Computed values

Within r2SCAN-D4//ωB97X-D3(BJ), the reaction NiO2(g) + e⁻ → NiO⁺(g) + O(g) + 2e⁻ (remark: not checked against measurements; a ground state's spin is unsure) is found to have a thermochemical threshold energy at 0 K of 12.47 eV.
The N_i defect in 3C-silicon carbide in F-43m, cubic (3C polytype, charge state +2, S = 1/2, approximately C_2v symmetry) was studied in r2SCAN on HSE06 geometries, where its net spin on all the C atoms equals 0.35 electrons, its net spin on all the N atoms equals 0.47 electrons and its net spin on all the Si atoms equals 0.18 electrons.
A free-standing 0.44 nm thick (100) film of Ru2Si in Pnma (10 atomic layers, both faces Ru-terminated and cut 0.18 Å above the next Si layer, 300 K, current along [001]) was studied in RPBE on rescaled r2SCAN geometries (remark: not checked against measurements; functionals differ widely on its moments), where its ballistic conductance per width equals 2.55 G₀/nm, its ballistic conductance per cross-sectional area equals 0.445 ×10¹⁵ S/m², its ratio to the bulk's ballistic conductance per area equals 0.836, its ratio to the bulk's conductivity (at the same constant relaxation time) equals 0.464 and its share of the ballistic conductance in the majority spin channel equals 38 %.
An In atom (bonded to 5 O; 2.33 Å from the defect) at interstitial H (charge -1; as a hydroxyl; nearest metals In at 2.3 Å, In at 2.5 Å, Zn at 2.5 Å, In at 2.6 Å and In at 2.8 Å) in amorphous multicomponent oxide with In, Ga and Zn cations in a mole ratio of 4:2:3 was studied in r2SCAN (remark: such values missed their lab check, which had only other elements; a learned potential made the glass; metals trap two of the electrons, and in HSE06 such forms are almost never as stable as charge +1; the sign means little, as η is near 1), where its quadrupole coupling C_Q of ¹¹⁵In equals 240 MHz and its field-gradient asymmetry η equals 0.96.
The reaction H2(g) + CH3* → H* + CH4(g) (exchange with a surface group; the molecule's H atom bonds to the surface group's C atom, and the rest of the molecule stays on the surface) at a surface Ga atom on GaN (10-10) surface, otherwise clean (next to an H-covered N atom, in-plane cell area 1.32 nm²) was studied in r2SCAN+rVV10, where its zero-point correction to the activation barrier (from the adsorbed state) equals -0.01 eV, its zero-point correction to the transition-state energy (relative to the separated reactants) equals 0.09 eV, its zero-point correction to the adsorption energy before reaction equals 0.10 eV and its zero-point correction to the reaction energy (from the separated reactants to the separated products) equals 0.15 eV.
Within LAK on r2SCAN geometries, a Zn atom (bonded to 5 O; 2.79 Å from the defect) at an O vacancy holding one H (charge -1; as H on metal; the missing O was bonded to 2 Ga and 1 Zn; nearest metals Zn at 1.7 Å, Ga at 1.8 Å, Ga at 2.6 Å, Zn at 2.9 Å and In at 3.2 Å) in amorphous multicomponent oxide with In, Ga and Zn cations in a mole ratio of 2:1:2 (remark: such values missed their lab check; a learned potential made the glass; it may ionize in a larger cell; metals trap two of the electrons, and in HSE06 such forms are almost never as stable as charge +1; includes a lasting rearrangement of the glass) is found to have a quadrupole coupling C_Q of ⁶⁷Zn of 7.6 MHz.
Within r2SCAN + a Boltzmann size-effect model, titanium tin carbide MAX phase in P63/mmc, hexagonal (Fuchs–Sondheimer p = 0, no grain-boundary scattering, averaged over orientations) (remark: not checked against measurements; its bulk resistivity comes from a calculation that missed its lab check) is found to have a square-wire resistivity at 295 K (5 nm wide) of 50.0 μΩ cm, a square-wire resistivity at 295 K (10 nm wide) of 32.8 μΩ cm, a square-wire resistivity at 295 K (20 nm wide) of 24.2 μΩ cm and a square-wire resistivity at 295 K (50 nm wide) of 19.3 μΩ cm.
The Rh_Zr defect in monoclinic zirconia in P21/c, monoclinic (total magnetic moment 1 μB for q = -4 and 0 μB for q = -5, metastable configuration at q = -5) was studied in HSE06 (remark: one charge is never the lowest (negative U); it has rearranged away from the named sites; a lower electronic state was found; one vibration describes it poorly; the host also self-traps holes; such barriers missed their lab check, and real ones can be far lower), where its Marcus capture barrier (hole capture at charge -5) equals 1.94 eV.
polar orthorhombic ZrO2 (space group Pca2_1) with 12.5% of the cations replaced by Ta and 6.25% of the anions replaced by N (zero external stress, one Zr28Ta4O60N4 SQS supercell, one domain, index 1 for the long axis and 3 for the polar axis, pointing along P relative to fluorite) was studied in PBEsol (remark: not checked against measurements), where its elastic constant C44 equals 82 GPa, its elastic constant C55 equals 86 GPa and its elastic constant C66 equals 121 GPa.
Within transition-state theory on r2SCAN+rVV10 with PBEsol's prefactor, an isolated Ru adatom on Cu(100) whose top layer contains Co at a fraction of 1/4 (remark: not checked against measurements; the added element's arrangement is assumed; the prefactor is assumed, and may be tenfold off) is found to have a rate per path of exchange with a surface atom (25 °C) of 0.00094 s⁻¹, a rate per path of exchange with a surface atom (100 °C) of 1.3 s⁻¹, a rate per path of exchange with a surface atom (250 °C) of 5100 s⁻¹ and a rate per path of exchange with a surface atom (400 °C) of 500000 s⁻¹.
Within HSE06 on r2SCAN+rVV10 geometries, a free-standing α-Ga2O3(0001) thin film (corundum, R-3c, 4 cation layers) (5.0 x 5.0 x 13.4 Å reference cell for hkl, uncovered surfaces) (remark: not checked against measurements; the k-mesh can miss a band edge) is found to have an ionisation energy (mean of both faces) of 7.86 eV, an electron affinity (mean of both faces) of 3.16 eV and a theoretical band gap (counting any surface states) of 4.70 eV.
Within LAK + defect scattering theory, the V_Os defect in Al3Os2 in I4/mmm, tetragonal (remark: not checked against measurements; spin-orbit coupling would change it) is found to have a residual resistivity in the dilute limit (averaged over directions) of 32.9 μΩ cm per at.%.
An ordered alloy formed by replacing 1 out of every 8 Al atoms with Be in aluminum nitride (AlN) in P63mc, hexagonal (wurtzite, charge-neutral Al7BeN8 supercell, space group P3m1, uniaxial tension along [0001], other stress components relaxed) was studied in HSE06 on r2SCAN geometries (remark: not checked against measurements; earlier instabilities weren't tested), where its ideal tensile strength (estimated at r2SCAN's peak strain) equals 33.2 GPa.
one bismuth atom on free-standing monolayer 1H-MoSe2 with a vacancy of one molybdenum and three of its selenium neighbours (cut from the upper face) (adsorption site on approach from below) was studied in r2SCAN+rVV10 (remark: this method missed its lab check), where its height above the sheet's mid-plane equals -2.18 Å.
hydroxylated m-HfO2(-111) (2.3 terminal and 2.3 bridging OH nm⁻²) after exchange of 0.8 OH nm⁻² for Br (surface area of 1.31 nm² per cell) was studied in HSE06//r2SCAN+rVV10, where its highest occupied level of the slab's upper half (relative to vacuum) equals -7.06 eV and its lowest unoccupied level of the slab's upper half (relative to vacuum) equals -1.61 eV.
Within rev-vdW-DF2//r2SCAN+rVV10, tetrakis(dimethylamido)hafnium adsorbed on a full inhibitor layer of acetylacetone (enol) (bound by Hacac → C5H7O2* + ½ H2; 2.5 per nm²), less one molecule per cell, on clean ruthenium (0001) surface (A = 1.57 nm² per cell) (remark: not checked against measurements) is found to have a molecular adsorption energy (negative if bound) of -0.82 eV.
Within a collision-limit estimate on PBE0-D3(BJ), the gas-phase reaction Sn(NiPr2)4 → Sn(NiPr2)3 + NiPr2 (remark: not checked against measurements) is found to have a log10 of an upper bound on the high-pressure rate constant in s⁻¹ (200 °C) of 2.5, a log10 of an upper bound on the high-pressure rate constant in s⁻¹ (300 °C) of 5.9 and a log10 of an upper bound on the high-pressure rate constant in s⁻¹ (400 °C) of 8.2.
a Si3N4 layer on a Si(111) substrate (interface-2) was studied in TASK (remark: one small model of the interface; the same calculation in HSE06 missed its lab check), where its valence band offset (VBM of Si less that of amorphous Si3N4) equals 1.19 eV and its conduction band offset (CBM of amorphous Si3N4 less that of Si) equals 2.32 eV.
Within r2SCAN+rVV10 with HSE06 band edges, the La_W defect in 2H-tungsten disulfide (remark: a charge may not be stable; this method missed its lab check) is found to have a lowest stable charge of -3 e.
The reaction [C11H19O2]* + MoCl5 → Cl* + [C11H19O2]MoCl4 at a full inhibitor layer of 2,2,6,6-tetramethyl-3,5-heptanedione (enol) (bound by Hthd + NH2* → C11H19O2* + NH3; 1.7 per nm²) on amorphous Si3N4 with 4.3 NH2 and 4.3 NH per nm² (1.16 nm² cell) was studied in optB88-vdW//r2SCAN+rVV10 (remark: not checked against measurements; a structure isn't fully relaxed; from a constrained structure, not a true saddle; its edge-sharing tetrahedra may be unusually reactive; one patch of a glass that a learned potential made; the slab has a lower form), where its transition-state energy (relative to the separated reactants) equals 4.35 eV.
Within optB88-vdW//rev-vdW-DF2, cyclo[CH2CH2CHCHCH] adsorbed on Si/Ti-terminated C54-TiSi2(131) (axes a < b < c) (remark: the same calculation in rev-vdW-DF2 missed its lab check) is found to have a formation energy (against CH4(g) and H2(g)) of 4.04 eV.
Within rev-vdW-DF2, Ta on Mo's site beside an adatom of H in free-standing monolayer 2H-MoTe2 (remark: the same atoms are lower as another defect; not checked against measurements) is found to have a formation energy when neutral (from bcc Ta, H2 gas and bcc Mo) of 0.41 eV.
Within r2SCAN ΔSCF on r2SCAN+rVV10 geometries, an O atom (in Cl4HOSi2; bonded to H and Si; accepting an H bond from O, donating an H bond to O) of the adsorbed product of the step O-Si(SiCl3)Cl2* + H2O → O-Si(SiCl3)Cl(OH)* + HCl (earlier: Si2Cl6 binds at O-H and loses Cl as HCl; SiCl3 = trichlorosilyl) on (101) face of alpha-cristobalite SiO2 carrying 4.9 hydroxyls per square nanometre as single silanols (adsorption density 0.61 nm⁻²) (remark: its lab check passed, but had no case like this; the product may have lower forms) is found to have a core-level O 1s binding energy (from the vacuum level of the adsorbate-free surface, calibrated to one measured line) of 538.48 eV, a core-level O 1s binding-energy shift (relative to the substrate's own line) of 0.51 eV, an initial-state part of the O 1s shift (relative to the substrate's own line) of 0.42 eV and a final-state (screening) part of the O 1s shift (relative to the substrate's own line) of 0.09 eV.
gaseous ZnEt2(NMe3)⁺ (doublet, cation of: diethyl(trimethylamine)zinc) was studied in ωB97X-D3(BJ), where its zero-point energy equals 6.860 eV.